anatase TiO$_2$ (101) (bulk I41/amd, free-standing slab, 6 cation layers), 2×1 cell, bare, doped with 2 N for O and 1 O vacancy per 39 Å² cell, dopants in the second cation layer by r²SCAN+rVV10 (remark: this method missed its lab check) => dopant segregation energy ΔE$_{seg}$ from the middle of the film (negative when favoured) 0.004 eV per N